DFT results

We ran mBEEF on Cl4 Cu2 K1 Li1 [I222] (remark: doubtful: it includes the strain energy of another functional's geometry) and found that its E_form is -1.4 eV/atom.
We ran DFT (r2SCAN) on Sr2CuGaO3S [P4/nmm] and found that its E_form is -2.2 eV/atom.